First-principles data

crystal & space group & method & remark & total magnetic moment per atom [μ_B/atom] \\
\hline
HfW$_2$O$_8$ (hafnium tungstate) & #65 & r2SCAN+rVV10 & the magnetic order is undecided & 0.05 \\